Simulation summary

carbon-doped oxide (SiCOH) with two CH3 for every three Si (amorphous Si₂₇C₁₈O₄₅H₅₄ model), reaction Si-CH3 + NH3 → Si-NH2 + CH4 of one molecule with one Si-CH3 bond, arithmetic mean across 3 typical bonds by r2SCAN on r2SCAN+rVV10 geometries (remark: the same calculation in r2SCAN+rVV10 missed its lab check on reaction energies; the glass is a bond-switching model) -> reaction energy (from the free gas and the empty glass, with the by-product removed to the gas, negative if favourable) -0.77 eV
splitting of Ti(C₆H₆)(NH₃)* into Ti(C₆H₆)* + NH₃* on the mixed nitrogen/titanium-terminated TiN(100) surface by optB88-vdW//rev-vdW-DF2 (remark: this method puts whole depositions too far uphill) -> reaction energy (each species adsorbed separately) 0.06 eV